First-principles data

crystal, system, functional, remark, initial-state ΔBE(Ga 1s) vs. the Ga mean in the defect-free film [eV], initial-state Ga 1s core-level shift (CLS) from the same atom's binding energy in the pristine structure [eV]
low-density amorphous InGaZnO4 (5.24 g/cm³), "Ga atom (bonded to 4 O; 3.05 Å from the defect) at interstitial H (charge +1; as a hydroxyl; nearest metals In at 2.4 Å, In at 2.6 Å, Ga at 2.9 Å, Ga at 3.0 Å and Zn at 3.2 Å)", DFT-r2SCAN, "not checked against measurements; a learned potential made the glass; without the cell's charged background, about 0.2 eV higher per unit of positive charge; with the core hole its sign may differ", -0.07, 0.11